Within r²SCAN, calcium on the boron site in cubic BAs in F$\bar{4}$3m, No. 216 is found to have a Bader charge of the Ca atom in charge state +1 of 1.24 e, a Bader charge of the Ca atom in charge state 0 of 1.24 e and a Bader charge of the Ca atom in charge state -1 of 1.24 e.

An O atom (of a hydroxyl; neighbours Ga at 1.84 Å (which has 5 O), Zn at 1.93 Å (4 O); H at 0.993 Å; 0.99 Å from the defect) at interstitial H (charge +1; as a hydroxyl; nearest metals Zn at 2.5 Å, Ga at 2.5 Å, Ga at 2.6 Å, Zn at 2.6 Å and Ga at 2.7 Å) in amorphous multicomponent oxide with In, Ga and Zn cations in a mole ratio of 1:4:1 was studied in r²SCAN (remark: not checked against measurements; a learned potential made the glass; without the cell's charged background, about 0.2 eV higher per unit of positive charge; with the core hole its sign may differ), where its initial-state chemical shift of the O 1s binding energy from its mean in the defect-free film equals 0.05 eV and its ΔE$_{B}$(O 1s, initial state) with respect to the same site in the defect-free cell equals 0.89 eV.

Within RPBE on r2SCAN geometries, gold diffusion by exchange with a vacancy in VN in P$\bar{6}$m2, No. 187 (substitutional on the N site, paired with V_N) (remark: the same calculation in r2SCAN missed its lab check; an upper bound) is found to have a Q at fixed vacancy concentration of 2.26 eV.

Within HSE06+D3(BJ), the H-decorated V_O near the interface of amorphous Al$_{2}$O$_{3}$ on SnO(001) (within SnO, 2.7 Å from interface no. 1) (remark: one site in one model; one charge is only metastable; the passivant doesn't stay bonded at the defect; includes a wider rearrangement of the stack; an unsure charge correction; this method missed its lab check) is found to have a +2/+1 CTL relative to the SnO VBM of 0.83 eV and a +1/0 CTL relative to the SnO VBM of 2.20 eV.

Pd on Si's site in 4H-SiC in P63mc (4H polytype, hexagonal (h) Si site, charge +2, no free-carrier scattering, 1e20 defects/cm³) was studied in r2SCAN + T-matrix and Boltzmann transport (remark: this method missed its lab check on dopants that give free carriers), where its average phonon-defect scattering rate at 2 THz due to the mass difference only equals 0.69 ns⁻¹, its average phonon-defect scattering rate at 3 THz due to the mass difference only equals 5.1 ns⁻¹, its average phonon-defect scattering rate at 4 THz due to the mass difference only equals 31 ns⁻¹, its average phonon-defect scattering rate at 6 THz due to the mass difference only equals 370 ns⁻¹, its average phonon-defect scattering rate at 8 THz due to the mass difference only equals 86 ns⁻¹ and its average phonon-defect scattering rate at 12 THz due to the mass difference only equals 63 ns⁻¹.

the decomposition of Si$_{3}$H$_{8}$* to SiH$_{3}$SiH$_{2}$SiH$_{2}$* + H* over silicon-terminated NbSi$_{2}$(10$\bar{1}$2) with preadsorbed fluorine (16.3 atoms/nm²) (simulation cell of 1.53 nm² in the surface plane) was studied in rev-vdW-DF2 (remark: this method missed its lab check on clean surfaces' barriers; the layer has a lower arrangement that the search missed; the barrier may be far too high, as the path may not begin at the reactant's lowest pose; the surface itself rearranges; counts from the reactant's rearranged layer; the top may be too high, as its layer is in a higher form than the reactant's; may include a further rebuilding of the surface; it binds differently on the clean surface), where its change in apparent activation energy relative to the clean surface, both measured from the gas phase equals 3.22 eV.

Within HSE06-D3(BJ)//r2SCAN+rVV10 with a ωB97M-V cluster correction, the etch step (*N)2(*NH)SiH + HCl(g) → (*N)2(*NH)SiCl + H2(g) (HCl replacing H) on (0001) surface of β-Si$_{3}$N$_{4}$ terminated by NH$_{2}$ (6.0 nm⁻²) and NH (6.0 nm⁻²) (periodic slab with a lateral area of 1.50 nm²) (remark: r2SCAN+rVV10 missed its lab check on barriers; a higher saddle may lie on the way; a proton is already shared or passed in the adsorbed state) is found to have an activation barrier relative to the adsorbed reactants of 1.99 eV.

Within r²SCAN, H_i near the SiO$_{2}$/4H-SiC(0001) and (000-1) interfaces (structure model 3) (2.4 Å into a-SiO$_{2}$ from interface 2 (C-face 4H-SiC(000$\bar{1}$)/SiO$_{2}$), coordinated by 1 O in charge state +1, by 1 O in charge state -1) (remark: one site in one model; includes a wider rearrangement of the stack; its rebonding leaves an atom further out short of a bond; involves a charge that breaks a bond of the interface's own; the H stays a proton, with its electrons on the stack's own atoms; the same calculation in HSE06 missed its lab check) is found to have a (0/-1) charge transition level above the VBM of 4H-SiC of 1.58 eV.